## double perovskite NiMnSc2O6
r2SCAN+U results
net magnetization: 0.50 μ_B/atom

## Hf2TiAgN [P4/mmm, tetragonal]
r²SCAN results
net magnetization: 0.00 μ_B/atom

## GdNi2 [Fd-3m]
r²SCAN results
net magnetization: 2.35 μ_B/atom
experimental value: saturation moment per atom 2.37 μB (cubic, low temperature, magnetization)

## KMn5Cl12 [P21/m, monoclinic]
r2SCAN+U+rVV10 results
net magnetization: 1.33 μ_B/atom